DFT results

orthorhombic MgMnZn6 (space group Pmm2, #25); DFT (r2SCAN); elastic constant C11 173 GPa; elastic constant C12 50.6 GPa; elastic constant C13 63.3 GPa; elastic constant C22 124 GPa; elastic constant C23 60.0 GPa; elastic constant C33 93.5 GPa
cubic Sr3MgO (space group Pm-3m, #221); r2SCAN+rVV10; elastic constant C11 47.7 GPa; elastic constant C12 28.0 GPa; elastic constant C44 30.4 GPa
tetragonal Nb3Al2 (space group P4/mbm, #127); DFT (r2SCAN); elastic constant C11 291 GPa; elastic constant C12 108 GPa; elastic constant C13 108 GPa; elastic constant C33 261 GPa; elastic constant C44 124 GPa; elastic constant C66 107 GPa
ScIn3S6 (space group P21/m); DFT (r2SCAN); elastic constant C11 130 GPa; elastic constant C12 53.7 GPa; elastic constant C13 55.1 GPa; elastic constant C22 125 GPa; elastic constant C23 36.4 GPa; elastic constant C33 100 GPa